O vacancy near the amorphous SiO₂/amorphous InGaZnO₄ interface (model 2), z = 4.2 Å into a-InGaZnO₄ (z = 0 at interface 1), bonding neighbors: 3 Ga by DFT (r2SCAN) (remark: one site in one model; shallow levels aren't counted; includes a wider rearrangement of the stack; a lower structure may be missing) -> stable charge state q for any EF in the a-InGaZnO₄ gap 2 e
O vacancy near the amorphous Al₂O₃/amorphous InGaZnO₄ interface, 0.6 angstroms inside the Al₂O₃ (amorphous) from interface 1 by DFT (r2SCAN) (remark: one site in one model; shallow levels aren't counted; a lower structure may be missing) -> stable charge state q for any EF in the a-InGaZnO₄ gap 2 e